P42/nmc-phase Hf0.25Zr0.75O2 with 6.25% O-site vacancies left uncompensated, unstressed, disorder represented by a single Zr24Hf8O60 quasirandom cell / r2SCAN+rVV10 / mean Z* of Hf: 5.53 e / mean Z* of Zr: 5.11 e / mean Z* of O: -2.78 e